Task: estimate the transition-state theory on r2SCAN-D4//PBE0-D3(BJ) result for the gas-phase reaction SbH3 + H2O → SbH2(OH) + H2 (remark: not checked against measurements; the barrier from the reactants' complex may be much higher).
Answer: log10 of the rate per molecule in s⁻¹ at a co-reactant partial pressure of 100 Pa and 200 °C -13.5, log10 of the rate per molecule in s⁻¹ at a co-reactant partial pressure of 100 Pa and 300 °C -10.6 and log10 of the rate per molecule in s⁻¹ at a co-reactant partial pressure of 100 Pa and 400 °C -8.5